Within ωB97X-D3(BJ), gaseous GaCl3(py)⁺ (doublet, cation of: trichloro(pyridine)gallium) is found to have a shortest Ga-Cl distance (center to ligand) of 2.088 Å, a longest Ga-Cl distance (center to ligand) of 2.231 Å, a Ga-N distance of 1.950 Å, a smallest Cl-Ga-Cl angle of 73 degrees, a largest Cl-Ga-Cl angle of 124 degrees and a smallest Cl-Ga-N angle of 108 degrees.
Within ωB97X-D3(BJ), gaseous GaCl3(OH2)⁺ (doublet, cation of: aquatrichlorogallium) is found to have a shortest Ga-Cl distance (center to ligand) of 2.071 Å, a longest Ga-Cl distance (center to ligand) of 2.204 Å, a Ga-O distance of 1.971 Å, a smallest Cl-Ga-Cl angle of 75 degrees, a largest Cl-Ga-Cl angle of 132 degrees and a smallest Cl-Ga-O angle of 104 degrees.
gaseous GaCl3(SMe2)⁻ (doublet, in loosely held pieces, anion of: trichloro(dimethyl sulfide)gallium) was studied in ωB97X-D3(BJ), where its shortest Ga-Cl distance equals 2.253 Å and its Ga-S distance equals 5.311 Å.